DFT results

formula & space group & system & lab value & method & remark & result \\
\hline
(110)-oriented Fe$_3$Pd$_2$Pt surface & P4/mmm & film 3.8 angstroms in thickness & - & PET-OMat-S (machine-learned potential) & - & surface formation energy 1.9 J/m^2 \\
CO$_2$Si$_2$ & I-4m2 & two-dimensional crystal, 1 layer thick & - & LDA & - & energy of cleavage 0.2 J/m^2 \\
(110)-oriented L10 CuNi surface & - & film 7.0 angstroms in thickness & - & WC & - & WF 4.8 eV \\
HfSi$_8$Ta$_3$Ti$_4$ & Pmm2 & - & - & PET-OMat-S (machine-learned potential) & - & Γ-point frequency of the computational cell's topmost phonon branch 403.0 cm-1 \\
ordered AlAs$_{0.75}$P$_{0.25}$ & P-43m & neutral antisite Al on the P sublattice, cell size N$_{atoms}$ = 64 & - & GGA-PBEsol & - & M$_{tot}$ per cell 2 Bohr magnetons; largest on-site spin moment 0.152 Bohr magnetons \\
AlIn3Sb4 & Pm-3m & - & - & RPBE & doubtful & DOS near E$_F$ (about ±0.4 eV) 0.547 states/eV per atom \\
wurtzite aluminium phosphide & P6$_3$mc & neutral interstitial O atom, cell size N$_{atoms}$ = 48 & undoped AlP (zincblende, F-43m): band gap 2.42 eV (300 K, indirect) & GGA-PBEsol & - & theoretical maximum bandgap in the neighbourhood of the Fermi energy 1.638 eV; theoretical gap between the highest occupied and lowest unoccupied levels 1.638 eV \\
Ti2CO & R-3m & (11-20) surface, 7.5 Å film & - & RPBE & doubtful: it includes the strain energy of another functional's geometry & surface formation energy 2.6 J/m^2 \\
(010)-oriented Ni$_3$Te$_2$ surface & P2$_1$/m & film 5.7 angstroms in thickness & - & GGA-PBE & - & surface formation energy 0.7 J/m^2 \\
ordered W$_{0.25}$Mo$_{0.75}$Te$_2$ & Pm & Sb-on-Te substitution (site 1 of 8), 12.5% Sb doping & - & PBE+D3(BJ) & - & cell length a 6.371 angstrom; lattice constant b 3.461 angstrom; cell length c 13.04 angstrom; ⟨d⟩ from the doped site to its 3 NNs 2.814 angstrom; relative change in mean atomic volume -1.105 % \\
(100)-oriented ordered PdGe$_{0.5}$Si$_{0.5}$ surface & Pmn2$_1$ & film 6.9 angstroms in thickness & - & r²SCAN & doubtful: it includes the strain energy of another functional's geometry & surface formation energy 1.3 J/m^2 \\
ordered Hf$_{0.75}$Zr$_{0.25}$N & Pm-3m & C-on-N substitution (next to 6 Hf), 12.5% C doping & - & GGA-PBE & - & DOS near E$_F$ (about ±0.4 eV) 0.300 states/eV per atom \\
ordered BaSe$_{0.5}$S$_{0.5}$ & P4/mmm & - & - & GGA-PBE & - & elastic Debye temperature θ$_D$ 225.6 K \\
Au$_2$S$_4$W & P-42m & two-dimensional crystal, 3 layers thick & - & PBE+D3(BJ) & - & electron affinity χ 4.3 eV \\
Al$_3$NiPd & P3m1 & neutral native Al interstitial, cell size N$_{atoms}$ = 30 & - & revPBE & - & DOS near E$_F$ (about ±0.4 eV) 0.229 states/eV per atom \\
Ge3Si & P3m1 & (11-20) surface, 5.9 Å film, hydrogen-capped & - & PW91 & - & ionization potential (IP) 5.1 eV \\
AlBiGaSb & - & (11-20)-oriented slab, thickness: approx. 9 Å, indexing: ordered cell, substitution: P for outermost Bi & - & HSE06@PBE & - & theoretical minimum direct band gap 1.072 eV \\
MoSTe & P-3m1 & two-dimensional crystal, 1 layer thick & - & optB88-vdW & doubtful & ionization potential (IP) 4.6 eV \\
Co$_4$Ni$_3$Si$_4$V & Pm & neutral antisite Si on the Ni sublattice (site 3 of 3), 24 atoms per supercell, pure elements as reference & - & WC & doubtful: it includes the strain energy of another functional's geometry & formation energy E$_f$ 0.4 eV \\
GeMg$_2$O$_8$SiZn$_2$ & Cm & - & - & MACE-MPA-0 (machine-learned potential) & - & Γ-point frequency of the computational cell's topmost phonon branch 878.6 cm-1; energy of mixing ΔE$_{mix}$ (reference states: MgZnGeO$_4$ and MgZnSiO$_4$, both in space group C2/m) -1.589 meV/atom \\
Ga4P2AsSb & I-4 & neutral Sb-on-P antisite (site 2 of 2), 32-atom cell, from the pure elements & - & GGA-PBEsol & - & formation energy E$_f$ 0.8 eV \\
alpha-lithium iodate & - & neutral Li vacancy, 30 atoms per supercell, pure elements as reference & - & PET-OMat-S (machine-learned potential) & - & formation energy E$_f$ 4.3 eV \\
bismuth trisulfide (Bi$_2$S$_3$) & R-3m & two-dimensional crystal, 1 layer thick & - & r2SCAN+rVV10 & - & ionization potential (IP) 6.6 eV \\
GeAsSe & Pnna & sheet, 2 layers & - & PBE+D3(BJ) & - & ionization potential (IP) 5.6 eV \\